Computed values

FeCoPt2 [Fm-3m] by DFT-PBEsol (remark: not the ground state; doubtful) => electronic DOS in a window of about ±0.2 eV centered on the Fermi energy 1.457 states/eV per atom, average vF 2.438 10⁵ m/s, degree of spin polarisation around EF -81.12 %
orthorhombic Ag3Ni [Pmm2, no. 25] by DFT (r2SCAN) => electronic DOS in a window of about ±0.2 eV centered on the Fermi energy 0.525 states/eV per atom
hexagonal Zr3Hf [P63/mmc, no. 194], biaxially strained by +1.6% in the (0001) plane, cell otherwise fixed by DFT-PBEsol => electronic DOS in a window of about ±0.2 eV centered on the Fermi energy 0.938 states/eV per atom, average in-plane stress (tensile positive) 3.475 GPa
rhombohedral SnSi3 [R3m, no. 160], using the GeSi3 cell parameters by revTPSS => electronic DOS in a window of about ±0.2 eV centered on the Fermi energy 0.085 states/eV per atom